First-principles data

compound  symmetry  system  theory  remark  result
RbCrI3  C2/m  (100) surface, 13.6 Å film  HSE06 hybrid DFT  -  max. atomic spin moment m_s 3.832 μB
NaLiMgCoF6  R3  -  rVV10+U  -  max. atomic spin moment m_s 2.839 μB
KRhF6(11-20) surface  R-3, rhombohedral  7.5 Å film  r2SCAN meta-GGA  -  max. atomic spin moment m_s 1.113 μB
ceria (CeO2)  Fm-3m  C substituting for O, 3.85% C  DFT (PBEsol)  doubtful  max. atomic spin moment m_s 1.024 μB
Cs4RhO4(010) surface  C2/m, monoclinic  9.9 Å film  HSE06 hybrid DFT  -  max. atomic spin moment m_s 1.521 μB
MnC6N6H8O2  C2/m, monoclinic  -  r2SCAN meta-GGA  -  max. atomic spin moment m_s 4.380 μB
GdTlSe2  R-3m  (11-20) surface, 4.1 Å film  LDA+U+SOC  -  max. atomic spin moment m_s 6.857 μB; maximum on-site orbital magnetic moment (absolute value) 0.009 μB
Mo2STe3  P-6m2  Fe substituting for Mo (site 1 of 3), 1 in 12  rVV10  -  max. atomic spin moment m_s 1.570 μB
MnNiSe3  R-3, rhombohedral  -  HSE06 hybrid DFT  doubtful  max. atomic spin moment m_s 3.529 μB
Cs3RbTe2  P-4m2  Sb substituting for Te, 1 in 8  r2SCAN meta-GGA  doubtful  max. atomic spin moment m_s 0.697 μB
FePt5Zn4(110) surface  P4/mmm, tetragonal  6.0 Å film  HSE06 hybrid DFT  -  max. atomic spin moment m_s 3.561 μB
H3CuZnO3Cl  P21/m, monoclinic  -  DFT (PBEsol)  -  max. atomic spin moment m_s 0.626 μB
Ni2Mn3O8  C2/m  -  DFT (PBEsol)  -  max. atomic spin moment m_s 2.387 μB
Sr2CN2ClBr  Cm  S substituting for Cl, 1 in 6  r2SCAN meta-GGA  doubtful: two programs disagree under PBEsol  max. atomic spin moment m_s 0.759 μB
NdSF  P4/nmm  (100) surface, 5.8 Å film  HSE06 hybrid DFT  -  max. atomic spin moment m_s 2.974 μB
Cu2ZrF8  I422, tetragonal  -  EV93  -  max. atomic spin moment m_s 0.738 μB